First-principles data

## Cu2ZrS3 [C2/m, no. 12]
GGA-PBEsol results
E_f: -0.93 eV atom⁻¹

## Zr3Ge [Pm-3m]
r²SCAN results
E_f: -0.40 eV atom⁻¹

## CsK2Br3 [P-3m1, no. 164]
r²SCAN results
E_f: -2.08 eV atom⁻¹

## Al6PAs5 [C222]
r²SCAN results
E_f: -0.65 eV atom⁻¹